Compound	Symmetry	Functional	Calculated least direct gap [eV]	Calculated band gap with spin-orbit coupling [eV]
CaInO₂Cl	C2/m, no. 12	HSE	4.63	4.35